DFT results

TiMoO4F2 [Pm]
functional: r2SCAN+rVV10
formation energy from the elements: -2.80 eV per atom

Sc3CrC4 [Immm]
functional: DFT (r2SCAN)
formation energy from the elements: -0.55 eV per atom

monoclinic Au₂ScCrS₄ [C2/c, monoclinic]
functional: DFT (r2SCAN)
formation energy from the elements: -1.05 eV per atom

monoclinic La₂VO₅ [P2₁/c, monoclinic]
functional: r2SCAN+U
formation energy from the elements: -3.38 eV per atom

orthorhombic CaCu₂O₃ [Pmmn, orthorhombic]
functional: DFT (r2SCAN)
formation energy from the elements: -1.57 eV per atom

NiAlAsSe [P3m1]
functional: r2SCAN+rVV10
formation energy from the elements: -0.59 eV per atom

monoclinic Ti₂MnNiSi₂ [P2₁/m, monoclinic]
functional: r2SCAN+rVV10
formation energy from the elements: -0.77 eV per atom

orthorhombic ZnSnSe₂ [Pmn2₁, orthorhombic]
functional: r2SCAN+rVV10
formation energy from the elements: -0.64 eV per atom

trigonal Th₂N₂Se [P3̄m1, trigonal]
functional: DFT (r2SCAN)
formation energy from the elements: -2.20 eV per atom

cubic Fr₈Te₃ [Pm3̄m, cubic]
functional: r2SCAN+rVV10
formation energy from the elements: -0.91 eV per atom

triclinic AlSi₃ [P1̄, triclinic]
functional: DFT (r2SCAN)
formation energy from the elements: 0.08 eV per atom

orthorhombic Na₄Li₇Cu₃SnTe₉ [C222₁, orthorhombic]
functional: HSEsol
formation energy from the elements: -0.80 eV per atom